DFT results

1. methylated amorphous SiO2 (a model of SiOCH), with 2.8 Si-CH3 and 1.4 OH per nm², carrying the product of O-H* + Ru(PhEt)(Et-chd) → O-Ru(PhEt)(Et-chd·H)*, H2 adsorbed, 1.45 nm² surface unit cell: ωB97M-V//r²SCAN+rVV10 (remark: not checked against measurements; one patch of a glass that a learned potential made; the slab may have a lower form) adsorption energy for molecular (undissociated) adsorption, negative if favorable -0.06 eV
2. clean TiN(100) surface, bis(ethylcyclopentadienyl)ruthenium adsorbed on a full inhibitor layer of isopropanol (bound by iPrOH → C3H7O* + ½ H2; 5.0 per nm²), less one molecule per cell,, 1.78 nm² surface unit cell: optB88-vdW//r²SCAN+rVV10 (remark: not checked against measurements) adsorption energy for molecular (undissociated) adsorption, negative if favorable -0.98 eV
3. clean W(110) surface, methanesulfonic acid adsorbed, 1.13 nm² surface unit cell: optB88-vdW//r²SCAN+rVV10 (remark: not checked against measurements; a lower, reacted state exists) adsorption energy for molecular (undissociated) adsorption, negative if favorable -1.05 eV
4. clean Ru(0001) surface, tricarbonyl(trimethylenemethane)ruthenium adsorbed on a full inhibitor layer of benzaldehyde (bound by benzaldehyde → C7H5O* + ½ H2; 2.5 per nm²), 1.57 nm² surface unit cell: r²SCAN+rVV10 (remark: not checked against measurements) adsorption energy for molecular (undissociated) adsorption, negative if favorable -0.76 eV